Computed values

RPBE//rev-vdW-DF2 predicts that CHCOH adsorbed on the Ir(100) surface (remark: the same calculation in rev-vdW-DF2 missed its lab check) has an adsorbate binding energy (negative = attractive) of -3.50 eV and an E_form (ref. CH4(g), H2O(g), H2(g)) of 2.14 eV.

rev-vdW-DF2 gives MoO2I2 adsorbed on the Mo(110) surface precovered with 14.3 × 10^14 Al atoms/cm² (lateral cell area: 1.12 nm²) (remark: this method missed its lab check on clean surfaces; it may split as it lands) an adsorbate binding energy (negative = attractive) of -4.14 eV and a ΔE_ads relative to the clean surface (positive = weaker adsorption) of 2.13 eV.

rev-vdW-DF2 gives CH3 adsorbed on (110)-oriented, Al/Ni-terminated NiAl after prior adsorption of 3.2 CH2CHCH2 per nm² (lateral cell area: 0.94 nm²) (remark: this method missed its lab check on clean surfaces) an adsorbate binding energy (negative = attractive) of -1.68 eV and a ΔE_ads relative to the clean surface (positive = weaker adsorption) of 0.00 eV.

optB88-vdW//rev-vdW-DF2 predicts that AlCl3 adsorbed on Al-terminated θ-CuAl2(001) precovered with 1.1 iPr-amd per nm² (1.83 nm² cell, iPr-amd: N,N'-diisopropylacetamidinate) (remark: the same calculation in rev-vdW-DF2 missed its lab check on clean surfaces) has an adsorbate binding energy (negative = attractive) of -2.16 eV.

RPBE//rev-vdW-DF2 gives TiI4* on H-precovered Al-terminated γ-TiAl(110) (8.8 H per nm²) (lateral cell area: 1.37 nm²) (remark: the same calculation in rev-vdW-DF2 missed its lab check on clean surfaces) an adsorbate binding energy (negative = attractive) of -1.54 eV.

RPBE//rev-vdW-DF2 gives NH3 adsorbed on the Ru(10-15) surface with 1.8 preadsorbed Cp ligands per nm² (lateral cell area: 1.69 nm²) (remark: the same calculation in rev-vdW-DF2 missed its lab check on clean surfaces) an adsorbate binding energy (negative = attractive) of -0.41 eV.

RPBE-D3//r2SCAN+rVV10 predicts that H2O2 adsorbed on Si(110)-(1×1)-H with monolayer H termination of the top Si atoms (molecular adsorbate, areal density 0.80 nm⁻²) (remark: not checked against measurements; at best metastable, as a reacted form is lower in r2SCAN+rVV10) has an electronic adsorption energy ΔE_ads, exothermic negative of -0.18 eV.

rev-vdW-DF2 gives Pt(CH2CHCH2)2 adsorbed on Si-terminated PtSi(011) (axes b < a < c) precovered with 3.8 N(CH3)2 per nm² (lateral cell area: 1.58 nm²) (remark: this method missed its lab check on clean surfaces) an adsorbate binding energy (negative = attractive) of -1.83 eV.